3C-SiC (F-43m), Cl on C's site, 3C polytype, charge +2, spin 1/2, about Td symmetry, nucleus: C with 4 Si at 1.88 to 1.89 Å, 3.27 Å from the atom with the most spin, mean of 12 alike by HSE06 (remark: the cell is far too small for this state) → principal ¹³C hyperfine value (smallest in size) 2.75 MHz, principal ¹³C hyperfine value (middle in size) 2.81 MHz, principal ¹³C hyperfine value (largest in size) 2.84 MHz, core-polarization part of the isotropic ¹³C hyperfine coupling 0.30 MHz